DFT results

Crystal & Space group & Method & net spin moment [μ_B/atom] \\
\hline
Ca3MoO6 & P2_1/c & r²SCAN & 0.00 \\